Calculated properties

When the recoil ejection of HfF from the surface of clean amorphous HfO2 after replacing O with 2 F at 0.8 nm⁻² (outward-normal kick to the whole HfF group incl. shared ligands, 5 Hf-O and 1 F-Hf bonds to the surface, Hf 1.08 Å below the highest atom, 1.19 nm² cell, 0 K, one trajectory, 20.49 eV recoil, departing fragment = kicked atoms plus ligands that stayed on them, minus any that broke away) is calculated with r2SCAN molecular dynamics (remark: a learned potential made the glass), the sphere-integrated spin magnetization of the escaping fragment at 13.28 fs is 0.00 μ_B, the sphere-integrated spin magnetization of the escaping fragment at 24.21 fs is 0.00 μ_B, the sphere-integrated spin magnetization of the escaping fragment at 37.84 fs is 0.00 μ_B, the sphere-integrated spin magnetization of the escaping fragment at 51.91 fs is 0.00 μ_B, the sphere-integrated spin magnetization of the escaping fragment at 67.86 fs is 0.00 μ_B and the sphere-integrated spin magnetization of the escaping fragment at 85.69 fs is 0.00 μ_B.

We ran RPBE ΔSCF on r2SCAN+rVV10 geometries on a surface Ta atom (bonded to 10 Ta, and to Si of the adsorbate; level with the adsorbate-free surface's top heavy atom) beside reacted SiH3(NiPr2) (split into C6H14NSi (on Ta) and 3 × H (on Ta)) on pristine Ta(110) (areal coverage of 0.81 per square nanometer) (remark: its lab check passed, but had no case like this; other products may be lower) and found that its EB(Ta 4f7/2) (EF = 0, calibrated to one experimental line) is 21.66 eV and its Ta 4f7/2 chemical shift referenced to the substrate's own Ta 4f7/2 line is 0.10 eV.

When an interstitial W atom (W_i) in ordered Mg0.75Cd0.25Te [P-43m, #215] (ordered alloy, chemical potentials referenced to the elemental phases) is calculated with HSE06 (remark: a lower state may be missing; a hybrid suits this metal reservoir poorly; not checked against measurements), the formation energy (EF = Eg/2) is 5.45 eV, the favoured charge state with the Fermi energy at the middle of the band gap is 2 e, the formation energy in the +3 charge state with the Fermi level at the valence band maximum is 1.93 eV, the formation energy in the +2 charge state with the Fermi level at the valence band maximum is 2.69 eV, the formation energy in the +1 charge state with the Fermi level at the valence band maximum is 4.18 eV and the formation energy in the 0 charge state with the Fermi level at the valence band maximum is 5.89 eV.

We ran CCSD(T) with measured sublimation enthalpies and rev-vdW-DF2's formation energy of the solid on the reaction WOCl4(g) + 2 SiCl4(g) + 7 H2(g) → WSi2(s) + 12 HCl(g) + H2O(g) and found that its ΔH_rxn(298 K) is 5.32 eV.

We ran HSEsol on F on O's site next to Mg on Al's site in θ-Al2O3 [C2/m] (in its lowest form at each charge) (remark: not checked against measurements) and found that its lowest principal elastic dipole moment at charge 0 (positive sign: defect expands the lattice) is 5.0 eV, its median of the three elastic dipole tensor eigenvalues for the defect with charge 0 (positive when the crystal tends to expand) is 7.0 eV and its largest eigenvalue of the defect force-dipole tensor at charge 0 (positive when the defect expands the lattice) is 9.2 eV.

We ran HSE06 on r2SCAN geometries on an O atom (bonded to 2 In and 1 Ga; to 3 In and 1 Ga without the defect; 3.66 Å from the defect) at interstitial H (charge -1; as a hydroxyl; nearest metals Ga at 2.5 Å, Ga at 2.6 Å, In at 2.7 Å, In at 3.2 Å and Ga at 3.2 Å) in amorphous In-Ga-O with In:Ga = 1:2 (remark: such values missed their lab check; a learned potential made the glass; metals trap two of the electrons, and in HSE06 such forms are almost never as stable as charge +1) and found that its oxygen-17 quadrupolar coupling C_Q is 5.70 MHz.

We ran ωB97X-D3(BJ) on the TS for gas-phase activation of N2H4 by CuI via oxidative addition to form Cu(NH2)2I (on the singlet potential energy surface) (remark: spin-contaminated) and found that its absolute value of the imaginary frequency is 415 cm⁻¹, its sum of Hirshfeld atomic charges Σq over the fragment from reactant 1 is 0.00 e and its magnitude of the net spin population on the first reactant's atoms is 0.37.

When a lone Sn adatom on stepped Hf(0001) at the B step (triangular microfacet) is calculated with PBEsol, the energy change for attachment to the step from the lower terrace, relative to the terrace site is -0.714 eV.